We ran r²SCAN+rVV10 on the ligand transfer F* + CH3COCl → Cl* + CH3COF, which hands Cl to a top Al atom (originally bonded to 3 O and 3 F) on fluorinated (0001)-oriented alpha-phase Al₂O₃, fluorine areal density 15.3×10¹⁴ cm⁻² (in-plane supercell area: 1.37 nm2) (remark: this method missed its lab check on barriers; a higher saddle may lie on the way; a surface atom is also pulled from its site; the products lie above the transition state; the saddle covers only part of the step) and found that its activation barrier (from the adsorbed state) is 1.71 eV and its transition-state energy (relative to the separated reactants) is 1.42 eV.
We ran HSE06-D3(BJ)//r²SCAN+rVV10 with a CCSD(T) cluster correction on the etch step (*O)2SiCl2 + Cl2(g) → (*O)SiCl3 + *OCl (Cl2 breaking the Si-O back bond; once the site has reacted with 1 HCl) on chlorine-covered α-cristobalite SiO₂(101) at 4.9 Cl atoms/nm² (lateral cell size: 1.63 nm²) (remark: r2SCAN+rVV10 missed its lab check on barriers; a lower path may exist) and found that its activation barrier (from the adsorbed state) is 3.23 eV, its transition-state energy (relative to the separated reactants) is 2.96 eV, its reverse barrier is 1.59 eV and its overall barrier (largest rise from any state to a later one) is 3.23 eV.
When the etch step (*N)SnF3 + HF(g) + H2O(g) → *NH + H2O(g) + SnF4(g) (HF breaking the last Sn-N back bond, with H2O as the proton's relay; once the site has reacted with 2 HF; Sn in place of the reacting Si atom; the site also has a dative bond to *NH; the site also has a dative bond to *NH2) on β-Si₃N₄(0001) surface with 6.0 NH₂ groups and 6.0 NH groups per nm² (lateral cell size: 1.50 nm²) is calculated with r²SCAN+rVV10 (remark: this method missed its lab check on barriers; a higher saddle may lie on the way; a proton is already shared or passed in the adsorbed state; the saddle covers only part of the step), the activation barrier (from the adsorbed state) is 1.48 eV.
We ran RPBE//r²SCAN+rVV10 on the reaction C2H4(g) → C2H4* (addition to dangling bonds; one C atom bonds to the bare site) at a bare Si atom on otherwise H-covered 3C-SiC(001)-2×1 (a neighbouring Si bears H, 1.52 nm² cell) (remark: r2SCAN+rVV10 missed its lab check on barriers) and found that its activation barrier (from the adsorbed state) is 0.15 eV, its transition-state energy (relative to the separated reactants) is 0.28 eV, its reverse barrier is 0.38 eV and its overall barrier (largest rise from any state to a later one) is 0.28 eV.
We ran RPBE//r²SCAN+rVV10 on the etch step *Zn + *OH + HF(g) + NH3(g) → *Zn-F + H2O(g) + NH3(g) (HF turning OH into H2O, with NH3 as the proton's relay) on hydroxylated wurtzite ZnO(0001) with 5.6 bridging OH per nm² (lateral cell size: 1.08 nm²) (remark: not checked against measurements; a higher saddle may lie on the way; a lower path may exist; the polar slab has an unscreened field; the saddle covers only a later part of the step) and found that its activation barrier (from the start of the path) is -0.04 eV and its transition-state energy (relative to the separated reactants) is -1.16 eV.
We ran rev-vdW-DF2//r²SCAN+rVV10 on the ligand transfer F* + TiCl4 → Cl* + TiFCl3, which hands Cl to a top Zr atom (originally bonded to 6 F) on ZrF₄ in amorphous form (in-plane supercell area: 1.39 nm2) (remark: r2SCAN+rVV10 missed its lab check on barriers; a higher saddle may lie on the way; one site of one small amorphous model) and found that its activation barrier (from the adsorbed state) is 0.03 eV, its transition-state energy (relative to the separated reactants) is -0.29 eV, its reverse barrier (from the adsorbed products) is 0.00 eV and its overall barrier (largest rise from any state to a later one, desorption included) is 0.39 eV.
We ran rev-vdW-DF2//r²SCAN+rVV10 on the etch step Br2(g) → Br (held as an anion, near the surface but with no covalent bond to it) + Br (on a further Si and its neighbour Si), with the surface's Si-Si parted (the first reaction of Br2 near the Si-Si dimer bond of (*Si)2(*SiH)SiBr) on H-terminated Si(100)-(2×1) (one H per dimer atom) (lateral cell size: 1.18 nm²) (remark: r2SCAN+rVV10 missed its lab check on barriers; another bond may react more easily) and found that its activation barrier (from the adsorbed state) is 0.26 eV, its transition-state energy (relative to the separated reactants) is -0.16 eV, its reverse barrier is -0.03 eV and its overall barrier (largest rise from any state to a later one) is 0.29 eV.
When the etch step Cl2(g) → Cl (on 1 O) + Cl (on 1 W) (Cl2 breaking its Cl-Cl bond) on bare monoclinic WO3(001) (1.08 nm² cell) is calculated with HSE06-D3(BJ)//r²SCAN+rVV10 (remark: not checked against measurements), the activation barrier (from the adsorbed state) is 1.81 eV, the transition-state energy (relative to the separated reactants) is 1.32 eV, the reverse barrier is 0.56 eV and the overall barrier (largest rise from any state to a later one) is 1.81 eV.
When the reaction Si-H + NH3 → Si-NH2 + H2 of one molecule with one Si-H bond in hydrogenated silicon-rich silicon nitride (SRN, a-SiN:H, H atomic fraction 13%) represented by Si₅₂N₅₆H₁₆ (mean value for 3 representative bonds) is calculated with PBE0-D3(BJ) on r²SCAN+rVV10 geometries (remark: barely checked against measurements; the glass is a bond-switching model; probably about 0.2 eV too low, to judge by coupled cluster on molecules; at some sites a higher saddle may lie on the way; at some sites it includes the molecule's move from another atom, where it may react more easily), the activation barrier (from the molecule's lowest state beside the bond) is 1.41 eV.
We ran rev-vdW-DF2//r²SCAN+rVV10 on the reaction H2S → SH* + H* (dissociative adsorption) on bare TiN film surface, (100) orientation (1.16 nm² simulation cell) (remark: r2SCAN+rVV10 missed its lab check on barriers; its electronic state is in doubt) and found that its activation barrier (from the adsorbed state) is 0.20 eV, its transition-state energy (relative to the separated reactants) is -0.32 eV and its reverse barrier is 0.31 eV.
When the reaction Sn-O + H2O → Sn-OH + H-O of one molecule with one Sn-O bond in amorphous SnO₂ network (attack at the Sn of one SnO6 unit, 2.05 Å bond taken as typical, leaving O shared by 3 Sn at 102° and 130° to this bond) is calculated with rev-vdW-DF2 on r²SCAN+rVV10 geometries (remark: barely checked against measurements; a learned potential made the glass; other bonds change too; probably about 0.2 eV too low, to judge by coupled cluster on molecules; the search is unsure in glasses with a metal; includes the molecule's move from another atom, where it may react more easily; the attacked bond doesn't fully break), the activation barrier (from the molecule's lowest state beside the bond) is 0.13 eV.
When the etch step Br2(g) → Br (on a further Ge) + Br (on a further Ge), with the surface's Ge-Ge and Ge-Ge parted, and Ge-H formed (the first reaction of Br2 near the Ge-Ge back bond of (*Ge)GeBr3) on Ge(111) surface with each topmost Ge atom bonded to one H atom (lateral cell size: 1.25 nm²) is calculated with rev-vdW-DF2//r²SCAN+rVV10 (remark: r2SCAN+rVV10 missed its lab check on barriers; a lower path may exist; another bond may react more easily), the activation barrier (from the adsorbed state) is 0.60 eV, the transition-state energy (relative to the separated reactants) is 0.12 eV, the reverse barrier is 0.59 eV and the overall barrier (largest rise from any state to a later one) is 0.60 eV.